First-principles data

hydroxylated (-111) surface of monoclinic HfO2 with 2.3 terminal and 2.3 bridging OH groups per nm², surface Hf atom (bonded to 6 O and H; 1.7 Å below the adsorbate-free surface's top heavy atom) beside reacted Ta(NMe2)5 (turned into C10H31N5Ta (with H from the slab, on Hf and O)), coverage = 0.76/nm2
functional: PBEsol ΔSCF on r²SCAN+rVV10 geometries
remark: its lab check passed, but had no case like this; other products may be lower; less sure, as electrons probably drifted into a level that the hole pulls down; less sure for a transition metal in a compound
binding energy offset of the hafnium 4f7/2 photoemission peak from the substrate's own peak: 0.13 eV